compound & case & theory & remark & result \\
\hline
clean TiN(100) & reaction Mo(PhEt)2 → C16H19Mo* + H* (by C-H scission, on the surface's metal atoms; Mo(PhEt)2 = bis(ethylbenzene)molybdenum) at a full inhibitor layer of butanethiol (bound by BuSH → C4H9S* + ½ H2; 5.6 per nm²), 1.78 nm² cell & r²SCAN+rVV10 & not checked against measurements; from a constrained structure, not a true saddle; its electronic state is in doubt; the inhibitors move aside, over an unknown barrier; the reference layer relaxed to a lower form & activation energy from the adsorbed state 4.60 eV \\
H:Si$_{0.5}$Ge$_{0.5}$(100)-2×1 (two H per dimer, one on each atom) & reaction Si-H* + Zr(NMe2)4 → Si-Zr(NMe2)3* + HNMe2 (ligand exchange on a hydrogen-ended surface), 1.22 nm² cell & RPBE//r²SCAN+rVV10 & not checked against measurements; a lower path may exist; one random arrangement of the alloy & activation barrier relative to the adsorbed state 0.50 eV; TS energy vs. separated reactants 1.04 eV; E$_{a}$,rev (from adsorbed products) -0.04 eV; overall kinetic barrier for reaction and desorption (largest cumulative climb between any state and a later one) 1.08 eV \\
clean (110) facet of Mo & reaction SiH3(NiPr2) → C6H16NSi* + H* (by C-H scission; SiH3(NiPr2) = (diisopropylamino)silane), 1.12 nm² cell & rev-vdW-DF2//r²SCAN+rVV10 & r2SCAN+rVV10 missed its lab check on barriers & activation energy from the adsorbed state 0.69 eV; apparent activation energy relative to the separated reactants -2.22 eV \\
Si(111), with one H on each top Si atom & etch step (*Si)GeHCl2 → *SiH + GeCl2(g) (GeCl2 leaving), 1.15 nm² cell & HSE06-D3(BJ)//r²SCAN+rVV10 & r2SCAN+rVV10 missed its lab check on barriers & reaction barrier height 1.68 eV; E$_{a}$,rev (from adsorbed products) 1.09 eV \\
OH-terminated α-quartz SiO$_{2}$(0001) (geminal silanols, 9.7 OH/nm²) & etch step (*O)2SiF2 + CH3F(g) → (*O)SiF3 + *OCH3 (CH3F breaking the Si-O back bond), 1.44 nm² cell & HSE06-D3(BJ)//r²SCAN+rVV10 with a ωB97M-V cluster correction & r2SCAN+rVV10 missed its lab check on barriers & activation barrier relative to the adsorbed reactants 3.40 eV; E$_{TS}$ (relative to separated reactants) 2.99 eV; reverse activation energy from an intermediate 1.50 eV \\
β-Si3N4(0001) with 6.0 OH and 6.0 NH per nm² & reaction Mo(cht)(CO)3 → Mo(cht)(CO)2* + CO (Mo(cht)(CO)3 = tricarbonyl(cycloheptatriene)molybdenum), 1.50 nm² cell & r²SCAN+rVV10 & this method missed its lab check on barriers; a higher saddle may lie on the way; the slab has a lower form & activation energy from the adsorbed state 1.49 eV; apparent activation energy relative to the separated reactants 0.66 eV \\
pristine (101) facet of anatase TiO$_{2}$ & ligand transfer O* + Hacac → O-H* + acac*, which hands acac to a top Ti atom (originally bonded to 5 O), 1.55 nm² cell & ωB97M-V//r²SCAN+rVV10 & not checked against measurements; a lower path may exist & activation barrier relative to the adsorbed state 0.52 eV; E$_{TS}$ relative to the separated reactants -0.84 eV; E$_{b}$,rev 0.71 eV; overall activation energy, taken as the largest climb from any state to a later one 0.52 eV \\
amorphous Al$_{2}$O$_{3}$ surface with an OH density of 7.2 nm⁻² & reaction Ru(C6H6)(chd) → Ru(C6H6)* + chd (with further changes of bonds; Ru(C6H6)(chd) = (benzene)(1,3-cyclohexadiene)ruthenium), 1.11 nm² cell & optB88-vdW//r²SCAN+rVV10 & r2SCAN+rVV10 missed its lab check on barriers; a lower path may exist; crowded by its periodic images; includes a surface proton's move; one patch of a glass that a learned potential made; other bonds change too; the slab has a lower form & activation energy from the adsorbed state 1.99 eV \\
H-covered 4H-SiC(000$\bar{1}$) with bilayer steps, apart from the reacting sites & reaction SiCl3CH3(g) → SiCl2CH3* + Cl* (dissociative adsorption; SiCl2CH3 goes to the C atom and Cl to the Si atom) at an atom of a step's edge and a top atom bonded to it (bare Si and bare C), 2.62 nm² cell & HSE06-D3(BJ)//r²SCAN+rVV10 & r2SCAN+rVV10 missed its lab check on barriers & activation barrier relative to the adsorbed state 0.12 eV; TS energy vs. separated reactants -0.59 eV; energy barrier of the reverse step 2.98 eV; overall reaction barrier, maximum energy rise from any state to a subsequent state 0.12 eV \\
clean (0001) facet of Ru & reaction CCTBA → Co2(CO)5(C6H10)* + CO* (CCTBA = dicobalt hexacarbonyl tert-butylacetylene), 1.01 nm² cell & optB88-vdW//r²SCAN+rVV10 & r2SCAN+rVV10 missed its lab check on barriers; a lower path may exist; the adsorbed molecule has a nearly broken bond & activation energy from the adsorbed state 0.33 eV \\
clean (110) facet of W & reaction MoF6 → MoF5* + F* at a full inhibitor layer of acetic acid (bound by AcOH → C2H3O2* + ½ H2; 7.4 per nm²), less one molecule per cell,, 1.48 nm² cell & r²SCAN+rVV10 & not checked against measurements; the adsorbed precursor is ionized, so this holds only at about one per cell & activation energy from the adsorbed state 1.03 eV \\
a-HfO$_{2}$ (6.7 OH/nm²) after dissociative adsorption of MoOCl$_{4}$ into MoOCl$_{3}$* and Cl* & reaction MoOCl3* + H2 → MoHCl3(OH)* (with further changes of bonds), 1.19 nm² cell & ωB97M-V//r²SCAN+rVV10 & not checked against measurements; one patch of a glass that a learned potential made; other bonds change too; the precursor's own reaction is doubtful; the reference surface relaxed to a lower form & activation energy from the adsorbed state 2.06 eV; apparent activation energy relative to the separated reactants 2.03 eV; energy change from isolated reactants to adsorbed products, surface annealed -0.09 eV \\
(001) SnF$_{4}$ surface & ligand transfer F* + SiHCl(CH3)2 → Cl* + SiHF(CH3)2, which hands Cl to a top Sn atom (originally bonded to 6 F), 1.65 nm² cell & rev-vdW-DF2//r²SCAN+rVV10 & r2SCAN+rVV10 missed its lab check on barriers; a higher saddle may lie on the way & activation barrier relative to the adsorbed state 0.77 eV; E$_{TS}$ relative to the separated reactants 0.15 eV; reverse activation barrier relative to the adsorbed products 1.24 eV \\
wurtzite-type ZnO(10$\bar{1}$0), clean surface & ligand transfer O* + CCl4 → O-CCl3* + Cl*, which hands Cl to a top Zn atom (originally bonded to 3 O), 1.34 nm² cell & rev-vdW-DF2//r²SCAN+rVV10 & not checked against measurements & activation barrier relative to the adsorbed state 0.74 eV; E$_{TS}$ relative to the separated reactants 0.09 eV; overall activation energy, taken as the largest climb from any state to a later one 0.74 eV \\
clean (11$\bar{2}$0)-oriented GaN surface & reaction GaCl3(g) → GaCl2* + Cl* (dissociative adsorption; GaCl2 goes to the Ga atom and Cl to the N atom) at two bonded surface atoms (bare Ga and bare N), 1.14 nm² cell & rev-vdW-DF2//r²SCAN+rVV10 & r2SCAN+rVV10 missed its lab check on barriers; a lower path may exist; its electronic state is in doubt & activation barrier relative to the adsorbed state 2.92 eV; TS energy vs. separated reactants 0.16 eV \\
H/Si(001)-(2×1) with one subsurface Ga atom under the active site & reaction H* + H* → H2(g) (recombinative desorption) at neighbouring atoms of two dimers in one row (Si-H and Si-H), 2.36 nm² cell & HSE06-D3(BJ)//r²SCAN+rVV10 & r2SCAN+rVV10 missed its lab check on barriers; its electronic state is in doubt & forward activation energy 1.88 eV; E$_{a}$,rev (from adsorbed products) 0.63 eV \\
clean AlN(10$\bar{1}$0) surface & etch step *NH + HCl(g) → Cl (on 1 Al) + *NH-H (HCl splitting its H-Cl bond; once the site has reacted with 1 HCl), 0.93 nm² cell & rev-vdW-DF2//r²SCAN+rVV10 & not checked against measurements & activation barrier relative to the adsorbed reactants 0.24 eV; E$_{TS}$ (relative to separated reactants) -0.30 eV; E$_{a}$ (reverse) 1.81 eV \\